Simulation summary

Task: estimate the r²SCAN + one-dimensional multiphonon theory with HSE06 coupling result for a S–H defect pair (S_As–Hᵢ) in GaAs (total magnetization (μB): 0 for q = +2, 1 for q = +1, metastable minimum for q = +2) (remark: one charge is never the lowest (negative U); the pair isn't bound at some charges; the carrier changes its orbital on the way; depends on where the coupling is taken; such values missed their lab check badly, and real capture can be far faster).
Answer: direct multiphonon capture cross-section at 300 K (hole capture at charge +1) 6.9e-18 cm²

Q: What does HISS + one-dimensional multiphonon theory with HSE06 coupling give for a vacancy–H defect pair (V_C–Hᵢ) in 4H-SiC (C(k) site, total magnetization 0 μ_B (q = +1) and 1 μ_B (q = 0)) (remark: other routes probably dominate; such values missed their lab check badly, and real capture can be far faster)?
A: The direct multiphonon capture cross-section at 300 K (electron capture at charge +1) is 1.8e-18 cm².